formula  space group  case  theory  remark  result
Sc$_{3}$Ni$_{7}$P$_{4}$  C2/m, monoclinic  substitutional platinum on the nickel site (site 2 of 4), sublattice concentration 1/14  LDA  -  electronic density of states near the Fermi level (within about 0.4 eV) 0.596 states/eV per atom
CaTiF$_{6}$  Fm$\bar{3}$m, cubic  substitutional oxygen on the fluorine site, sublattice concentration 1/24  SevenNet-l3i5 (machine-learned potential)  -  substitution energy 3.51 eV
3R-CuInO$_{2}$  -  substitutional bromine on the oxygen site, sublattice concentration 1/14  r²SCAN  -  substitution energy 4.01 eV
Y$_{8}$CuAs$_{3}$Te$_{4}$  R$\bar{3}$m, rhombohedral  substitutional selenium on the tellurium site (site 1 of 2), sublattice concentration 1/8  PBEsol  -  calculated energy separation between the highest filled and lowest empty states 0.000 eV
Y$_{3}$Ag$_{2}$Al  P4/mmm, tetragonal  substitutional zinc on the silver site, sublattice concentration 1/8  MACE-MPA-0 (machine-learned potential)  -  substitution energy -0.03 eV
Rb$_{2}$PdF$_{2}$Cl$_{2}$  Cmmm, orthorhombic  substitutional selenium on the chlorine site, sublattice concentration 1/8  RS-DDH  -  calculated maximum bandgap in the neighbourhood of the Fermi energy 3.538 eV; calculated energy separation between the highest filled and lowest empty states 3.538 eV; total spin magnetic moment of the cell 1 μB; max. atomic spin moment m$_{s}$ 0.506 μB
TlCrO$_{2}$Cl$_{2}$  Pmm2, orthorhombic  ultrathin sheet, 2-layer stack  vdW-DF2  -  max. atomic spin moment m$_{s}$ 2.767 μB
ScGeSe$_{3}$  Cmc2$_{1}$, orthorhombic  -  HSEsol  -  electronic density of states near the Fermi level (within about 0.2 eV) 0.189 states/eV per atom
LiBH$_{4}$ phase III  -  neutral lithium monovacancy, periodic cell with 48 atoms  PBEsol  doubtful  total spin magnetic moment of the cell 0.333 μB; max. atomic spin moment m$_{s}$ 0.022 μB
Ag$_{2}$F$_{5}$  P$\bar{1}$, triclinic  substitutional zinc on the silver site (site 3 of 4), sublattice concentration 1/8  PBEsol  -  average distance from the dopant site to its 4 nearest neighbors 1.970 Å; change in average atomic volume -6.543 %
Mg$_{2}$Pb$_{4}$S$_{5}$Se  Pmm2, orthorhombic  -  r²SCAN  -  lattice constant a 3.993 Å; lattice parameter b 5.892 Å; lattice constant c 12.40 Å
Ca$_{2}$LaGa$_{6}$ (10$\bar{1}$0)  P6/mmm, hexagonal  film 6.4 angstroms in thickness  r²SCAN  -  surface energy 1.15 J/m2
VSbO5  C2/c  neutral Cu interstitial, 28-atom cell, from the pure elements  PBEsol  -  energy of formation 0.47 eV
Ga6Al2NP7  Pm  neutral Ga vacancy (site 4 of 6), 32-atom cell  DD-r2SCANH  doubtful: the moment doesn't fit the electron count, so bands are partly filled on this k-mesh  calculated maximum bandgap in the neighbourhood of the Fermi energy 0.559 eV; calculated energy separation between the highest filled and lowest empty states 0.000 eV; total spin magnetic moment of the cell 2 μB; max. atomic spin moment m$_{s}$ 0.712 μB
AuCoS$_{2}$  R$\bar{3}$m, rhombohedral  -  PBEsol  -  bulk modulus K 120 GPa
Nb$_{4}$Mn$_{5}$Al (110)  P4/mmm, tetragonal  film 4.3 angstroms in thickness  r²SCAN  doubtful  work function 4.35 eV
FeRh2Pt  I-4m2  (100) surface, 3.8 Å film  PBEsol+SOC  -  work function 5.07 eV
Ti$_{2}$V$_{3}$Mo$_{2}$  C2/m, monoclinic  -  HSE12s  -  mean atomic volume 14.6 Å3/atom
TiSi3O8  Immm  -  PBEsol  -  mean atomic volume 8.5 Å3/atom
TaNb$_{3}$Ti$_{2}$C$_{6}$  C2/m, monoclinic  -  r²SCAN  -  electronic density of states near the Fermi level (within about 0.4 eV) 0.318 states/eV per atom
Ni$_{2}$Sn$_{3}$  -  slab cut parallel to the (0001) plane, thickness: approx. 11 Å  LDA  -  work function 4.33 eV
ordered Sr$_{0.375}$Ca$_{0.625}$  Cmmm, orthorhombic  -  PBEsol  -  formation energy per atom 0.01 eV atom⁻¹
HfTaNb$_{2}$C$_{4}$  R3m, rhombohedral  -  PET-MAD-S 1.6 (machine-learned potential)  -  bulk modulus K 240 GPa
Ba$_{2}$Pt$_{3}$Zn$_{6}$  P31m, trigonal  neutral hydrogen interstitial, supercell size: 33 atoms, reference: pure elements  PET-OMAD-S (machine-learned potential)  -  energy of formation -0.34 eV
K$_{5}$AuI$_{4}$  I4/mmm, tetragonal  neutral potassium monovacancy (next to 6 I), periodic cell with 30 atoms  r²SCAN  -  mean radial shift ⟨Δr⟩ of the defect's first neighbours (negative if inward) 0.048 Å; largest atomic shift in the host crystal 0.134 Å
CaYAgS$_{3}$ (100)  P2$_{1}$/m, monoclinic  film 7.3 angstroms in thickness  LDA  doubtful: it includes the strain energy of another functional's geometry  surface energy 1.06 J/m2
Ca4BiTe2Br  I4/mmm  I substituting for Te, 1 in 10  r2SCAN+D4  -  calculated maximum bandgap in the neighbourhood of the Fermi energy 1.415 eV; calculated energy separation between the highest filled and lowest empty states 0.000 eV
MgBeSi$_{2}$P$_{4}$  I$\bar{4}$, tetragonal  -  r²SCAN  -  formation energy per atom -0.44 eV atom⁻¹
Bi$_{4}$O$_{4}$TeS  Cmmm, orthorhombic  -  MACE-MPA-0 (machine-learned potential)  -  polycrystalline transverse sound velocity 1.501 km s⁻¹; elastic-constant Debye temperature T$_{D}$ 188.6 K
Y$_{2}$Rh$_{3}$GaGe$_{4}$  P$\bar{4}$m2, tetragonal  substitutional lead on the gallium site, sublattice concentration 1/4  HISS  -  electronic density of states near the Fermi level (within about 0.4 eV) 0.319 states/eV per atom
TiSi$_{2}$C$_{3}$ (11$\bar{2}$0)  P3m1, trigonal  film 6.3 angstroms in thickness  vdW-DF3-opt1  -  electron affinity χ 4.10 eV
Mg$_{2}$ZnWO$_{6}$  R3, rhombohedral  substitutional gold on the magnesium site (site 2 of 2), sublattice concentration 1/8  HSE06  doubtful: it includes the strain energy of another functional's geometry  substitution energy 8.35 eV